crystal; case; functional; remark; result
NH₂/NH-terminated β-Si₃N₄(101̄0) (4.5 NH₂/nm², 4.5 NH/nm²); etch step (*N)3SiF + HF(g) + NH3(g) → (*N)2SiF2 + *NH + NH3(g) (HF breaking the Si-N back bond, with NH3 as the proton's relay), supercell cross-section 1.32 nm²; HSE06-D3(BJ)//r²SCAN+rVV10 with a CCSD(T) cluster correction; not checked against measurements; "energy of co-adsorption of both molecules prior to reaction (exothermic negative) -1.22 eV; ΣE(isolated products) − ΣE(isolated reactants) -0.23 eV; relative energy of the adsorbed product state (separated reactants = 0) -0.68 eV"
Ge(110) surface with each topmost Ge atom bonded to one H atom; "etch step (*Ge)(*GeH)GeF2 + HF(g) + HF(g) → (*Ge)GeF3 + *GeH2 + HF(g) (HF breaking the Ge-Ge chain bond, with a second HF as the proton's relay; once the site has reacted with 1 HF), supercell cross-section 1.36 nm²"; r²SCAN+rVV10; not checked against measurements; "energy of co-adsorption of both molecules prior to reaction (exothermic negative) -0.90 eV; ΣE(isolated products) − ΣE(isolated reactants) 0.23 eV; reaction energy ΔE at the most favourable site found (isolated reactants to isolated products) 0.01 eV; relative energy of the adsorbed product state (separated reactants = 0) -0.21 eV"
amorphous SiO2 with 1.4 free OH per nm²; etch step (*O)3Si(OH) + HF(g) + NH3(g) → (*O)2SiF(OH) + *OH + NH3(g) (HF breaking the Si-O back bond, with NH3 as the proton's relay), at the Si that starts bonded to O at 1.62, O at 1.64, O at 1.64 and O at 1.66 Å, whose 1.66 Å bond breaks, 1.45 nm² cell; rev-vdW-DF2//r²SCAN+rVV10; "not checked against measurements; one patch of a glass that a learned potential made; one site of one small amorphous model; the surface is metastable, as it has a lower form"; "energy of co-adsorption of both molecules prior to reaction (exothermic negative) -1.98 eV; ΣE(isolated products) − ΣE(isolated reactants) -1.91 eV; reaction energy ΔE at the most favourable site found (isolated reactants to isolated products) -1.98 eV; relative energy of the adsorbed product state (separated reactants = 0) -2.67 eV; energy required to desorb the volatile reaction product 0.76 eV"
H-covered Si₀.₅Ge₀.₅(100) surface (2×1, 1 H on each dimer atom); etch step (*Si)2(*SiH)Ge(OH) + H2O(g) + H2O(g) → (*Si)2Ge(OH)2 + *SiH2 + H2O(g) (H2O breaking the Ge-Si dimer bond, with a second H2O as the proton's relay), attack on the 2.46 Å bond of the Ge with pre-reaction bonds to O (1.81 Å) and Si (2.40, 2.41, 2.46 Å), in a cell of 1.22 nm²; rev-vdW-DF2//r²SCAN+rVV10; "not checked against measurements; one random arrangement of the alloy"; "energy of co-adsorption of both molecules prior to reaction (exothermic negative) -0.90 eV; ΣE(isolated products) − ΣE(isolated reactants) -0.26 eV; relative energy of the adsorbed product state (separated reactants = 0) -0.55 eV; energy required to desorb the volatile reaction product 0.29 eV"
Si(100)-(2×1) fully covered by NH₂–Si–Si–H dimers, all oriented the same way within the row; etch step (*Si)2(*SiH)Si(NH2) + HF(g) + HF(g) → (*Si)2(*SiH)SiF + HF(g) + NH3(g) (HF replacing NH2, with a second HF as the proton's relay), supercell cross-section 1.18 nm²; rev-vdW-DF2//r²SCAN+rVV10; not checked against measurements; "energy of co-adsorption of both molecules prior to reaction (exothermic negative) -1.64 eV; ΣE(isolated products) − ΣE(isolated reactants) -0.79 eV; relative energy of the adsorbed product state (separated reactants = 0) -1.37 eV; energy required to desorb both gaseous products 0.59 eV"